DFT results

With r²SCAN, we obtain for the Ta_Hf defect (site 2 of 4) in Hf4TiC2N3 (Cm) (on 1 of 12 sublattice sites) a DOS within ~0.4 eV of EF of 0.251 states/eV per atom.
With HSE06, we obtain for B1 SrS a calculated maximum gap around the Fermi energy of 3.477 eV and a calculated HOMO-LUMO energy gap ΔEHL of 3.477 eV. As measured, it has a band gap of 4.3 eV (face-centred cubic).
Calculations on the tetragonal BaFe2As2 (101) surface (I4/mmm) (slab thickness = 11.2 Å) with PBEsol (remark: doubtful) yield a DOS within ~0.2 eV of EF of 1.163 states/eV per atom.
With PBEsol, we obtain for Au4ZnCd3 (R-3m) a formation energy per atom of -0.09 eV per atom.
With PBEsol, we obtain for the Bi_Sn defect in SnSi5Ge6 (P3m1) (on 1 of 4 sublattice sites) a calculated HOMO-LUMO energy gap ΔEHL of 0.000 eV.
Calculations on Hf2S3Se (Cm) with PBEsol+D3(BJ) yield a formation energy per atom of -1.61 eV per atom.
With PBE+rVV10L, we obtain for the neutral V_O defect (site 2 of 4) in BaSr2Ti3O9 (Cmmm) (cell size N_atoms = 30) (remark: doubtful: the moment doesn't fit the electron count, so bands are partly filled on this k-mesh) a calculated maximum gap around the Fermi energy of 1.652 eV and a calculated HOMO-LUMO energy gap ΔEHL of 0.000 eV.
With vdW-DF-C09, we obtain for the FeTi2S4 (001) surface (C2/m) (slab thickness = 5.1 Å) a DOS within ~0.2 eV of EF of 0.694 states/eV per atom.